{"formula": "Cs1 Ir1 O4", "sg": "Ima2", "xc": "a learned potential, which relaxed it where DFT didn't", "volume V from ML-potential-only geometry optimization [Å3/atom]": 19.26, "formation energy of the structure optimised solely with a machine-learnt potential [eV/atom]": -0.797, "ML-predicted energy above hull at the ML-relaxed geometry [meV atom⁻¹]": 155}
{"formula": "Pa4Sb3", "sg": "I-43d", "xc": "the learned potential PET-MAD, at its own relaxed structure and not DFT's", "volume V from ML-potential-only geometry optimization [Å3/atom]": 27.18, "formation energy of the structure optimised solely with a machine-learnt potential [eV/atom]": -0.670, "ML-predicted energy above hull at the ML-relaxed geometry [meV atom⁻¹]": 51}
{"formula": "Cs4V3F10", "sg": "C2/m", "xc": "the learned potential PET-OMATPES, at its own relaxed structure and not DFT's", "volume V from ML-potential-only geometry optimization [Å3/atom]": 19.11, "formation energy of the structure optimised solely with a machine-learnt potential [eV/atom]": -3.012, "ML-predicted energy above hull at the ML-relaxed geometry [meV atom⁻¹]": 36}
{"formula": "O6 Os1 Rb2 Ta1", "sg": "Fm3̄m", "xc": "a learned potential, which relaxed it where DFT didn't", "volume V from ML-potential-only geometry optimization [Å3/atom]": 12.53, "formation energy of the structure optimised solely with a machine-learnt potential [eV/atom]": -2.057, "ML-predicted energy above hull at the ML-relaxed geometry [meV atom⁻¹]": 34}
{"formula": "RbMgZrF7", "sg": "P21/m", "xc": "the learned potential PET-MAD, at its own relaxed structure and not DFT's", "volume V from ML-potential-only geometry optimization [Å3/atom]": 13.56, "formation energy of the structure optimised solely with a machine-learnt potential [eV/atom]": -3.803, "ML-predicted energy above hull at the ML-relaxed geometry [meV atom⁻¹]": 52}
{"formula": "Cl2 Os1 Th2", "sg": "P3̄m1", "xc": "the learned potential PET-MAD, at its own relaxed structure and not DFT's", "volume V from ML-potential-only geometry optimization [Å3/atom]": 29.72, "formation energy of the structure optimised solely with a machine-learnt potential [eV/atom]": -1.561, "ML-predicted energy above hull at the ML-relaxed geometry [meV atom⁻¹]": -123}
{"formula": "LiNbO3", "sg": "Cmcm", "xc": "a learned potential, which relaxed it where DFT didn't", "volume V from ML-potential-only geometry optimization [Å3/atom]": 11.40, "formation energy of the structure optimised solely with a machine-learnt potential [eV/atom]": -2.749, "ML-predicted energy above hull at the ML-relaxed geometry [meV atom⁻¹]": 50}
{"formula": "La2Au2ZnSi", "sg": "Pmc21", "xc": "a learned potential, which relaxed it where DFT didn't", "volume V from ML-potential-only geometry optimization [Å3/atom]": 22.66, "formation energy of the structure optimised solely with a machine-learnt potential [eV/atom]": -0.724, "ML-predicted energy above hull at the ML-relaxed geometry [meV atom⁻¹]": 37}